{"compound": "GaIn5N6", "space_group": "P3m1, #156", "system": "neutral indium interstitial (In_{i}), 36-atom host supercell, chemical potentials taken from the elemental phases", "method": "PBE", "energy of formation [eV]": 4.08}
{"compound": "HfPdBi", "space_group": "I4mm", "system": "neutral Bi-on-Hf antisite, 27-atom cell, from the pure elements", "method": "PBEsol", "remark": "doubtful: it includes the strain energy of another functional's geometry", "energy of formation [eV]": 1.21}